GaCu2Mg3Ca2 (Cm, monoclinic) | r2SCAN meta-GGA | Im ε_inter at ħω = 0.5 eV: 90 | Im ε_inter at ħω = 0.75 eV: 66 | Im ε_inter at ħω = 1 eV: 49 | Im ε_inter at ħω = 1.25 eV: 33 | Im ε_inter at ħω = 1.5 eV: 26 | Im ε_inter at ħω = 2 eV: 14
RuSc5 (C2/m, monoclinic) | r2SCAN meta-GGA | N(EF): 0.77 per eV per atom
Al2Ni5Zr (I4/mmm, tetragonal) | r2SCAN meta-GGA | number of 4d electrons per zirconium atom in filled states: 3.2 | occupied Zr 4d band centre relative to EF: -3.20 eV | number of 3d electrons per nickel atom in filled states: 8.9 | occupied Ni 3d band centre relative to EF: -2.33 eV | number of 3p electrons per aluminum atom in filled states: 2.5 | occupied Al 3p band centre relative to EF: -4.57 eV
UPb2Ag2S6 (C2/m, monoclinic) | HSE06 hybrid DFT | theoretical bandgap: 1.7 eV